Simulation summary

V3W(001) slab (#63), 6.4 Å film | PBEsol | electronic density of states near the Fermi level (within about 0.2 eV): 1.493 states/eV per atom
CaMgYZn (#99) | HSE06 | electronic density of states near the Fermi level (within about 0.2 eV): 0.629 states/eV per atom | ⟨v_F⟩: 3.932 10⁵ m/s
AuGa (#62) | PBEsol+D3 | electronic density of states near the Fermi level (within about 0.2 eV): 0.237 states/eV per atom
AgGa2Al3(010) slab (#12), 13.0 Å film | HSE06 | electronic density of states near the Fermi level (within about 0.2 eV): 0.311 states/eV per atom